TiWTa2 (space group Fm-3m, #225) by DFT-r2SCAN (remark: doubtful) => mean Fermi velocity ⟨v_F⟩ 4.633 10⁵ m/s
NbHfC2 (space group R-3m, #166), (11-20) biaxial strain, ε_∥ = +3%, ε_⊥ = 0 by DFT-HSE06 => mean Fermi velocity ⟨v_F⟩ 7.089 10⁵ m/s
SnZn2In (space group Fm-3m, #225) by DFT-PBEsol (remark: doubtful) => mean Fermi velocity ⟨v_F⟩ 10.10 10⁵ m/s
B2 PdMn, -1% equibiaxial strain in (110) by r2SCAN+rVV10 (remark: not the ground state; doubtful) => mean Fermi velocity ⟨v_F⟩ 5.621 10⁵ m/s
PtMn (space group Pmma, #51) by r2SCAN-L (remark: not the ground state; doubtful) => mean Fermi velocity ⟨v_F⟩ 7.578 10⁵ m/s
Sr2CuGa (space group R3m) by DFT-r2SCAN (remark: doubtful) => mean Fermi velocity ⟨v_F⟩ 3.045 10⁵ m/s
WRuNi2 (space group I4/mmm) by DFT-r2SCAN (remark: doubtful) => mean Fermi velocity ⟨v_F⟩ 2.501 10⁵ m/s
ordered Mg0.75Cd0.25 (space group Pm-3m, #221) by r2SCAN+rVV10+SOC (remark: doubtful) => mean Fermi velocity ⟨v_F⟩ 10.60 10⁵ m/s
GaAu2Zr (space group Fm-3m, #225) by DFT-PBEsol (remark: doubtful) => mean Fermi velocity ⟨v_F⟩ 7.358 10⁵ m/s
ZnSi (space group R-3m, #166) by r2SCAN+D3(BJ)-ATM (remark: doubtful) => mean Fermi velocity ⟨v_F⟩ 12.03 10⁵ m/s
TaHfMoRh (space group P4mm) by DFT-r2SCAN (remark: doubtful) => mean Fermi velocity ⟨v_F⟩ 3.398 10⁵ m/s
Hf3Si (space group Pm-3m, #221) by DFT-r2SCAN => mean Fermi velocity ⟨v_F⟩ 3.843 10⁵ m/s, directionally averaged bare plasma frequency 4.303 eV, orientation-averaged ρλ product 13.28 10⁻¹⁶ Ω m²
Zr3Zn (space group Pmm2, #25) by r2SCAN+SOC => mean Fermi velocity ⟨v_F⟩ 2.254 10⁵ m/s
NiPtCu2 (space group Pmmm, #47), in the unit cell of Ru2PtNi by vdW-DF-C09 => mean Fermi velocity ⟨v_F⟩ 2.499 10⁵ m/s, spin polarization near E_F -21.45 %, maximum site-projected spin moment 0.150 μ_B
ordered In0.5Ga0.5Bi (space group Pmm2, #25) by DFT-HSE06 (remark: doubtful) => mean Fermi velocity ⟨v_F⟩ 12.29 10⁵ m/s
BiSbAs2 (space group R3m, #160), uniaxial strain ε = -0.5% along [1-100] by DFT (LDA) (remark: doubtful) => mean Fermi velocity ⟨v_F⟩ 5.429 10⁵ m/s
FeSi (space group Pm-3m, #221), +3% equibiaxial strain in (001) by DFT (LDA) (remark: doubtful) => mean Fermi velocity ⟨v_F⟩ 1.732 10⁵ m/s
In2PdAu (space group Pm, #6) by r2SCAN+SOC (remark: doubtful) => mean Fermi velocity ⟨v_F⟩ 7.945 10⁵ m/s
TaSb2 (space group I4/mmm), on the lattice of HfSb2 by optB88-vdW (remark: doubtful) => mean Fermi velocity ⟨v_F⟩ 6.914 10⁵ m/s
AlGa (space group P-6m2) by WC (remark: doubtful) => mean Fermi velocity ⟨v_F⟩ 14.86 10⁵ m/s
BiIn (space group P4/nmm, #129), (001) biaxial strain, ε_∥ = +2.4%, ε_⊥ = 0 by DFT-HSE06 => mean Fermi velocity ⟨v_F⟩ 6.940 10⁵ m/s, E(ε) − E(0) 10.07 meV per atom, average in-plane stress (tensile positive) 2.136 GPa
Pd2AgZn (space group P4/mmm) by r2SCAN+D3(BJ)-ATM (remark: doubtful) => mean Fermi velocity ⟨v_F⟩ 10.28 10⁵ m/s
VRh2Pd (space group P4/mmm) by DFT-r2SCAN => mean Fermi velocity ⟨v_F⟩ 3.168 10⁵ m/s, directionally averaged bare plasma frequency 4.824 eV, basal-plane Drude plasma energy ħω_p 4.910 eV, bare c-axis plasma frequency ω_p,c 4.648 eV, orientation-averaged ρλ product 8.407 10⁻¹⁶ Ω m², basal-plane ρλ 8.217 10⁻¹⁶ Ω m²
Zn3Ag (space group I4/mmm, #139) by r2SCAN+SOC (remark: doubtful) => mean Fermi velocity ⟨v_F⟩ 10.95 10⁵ m/s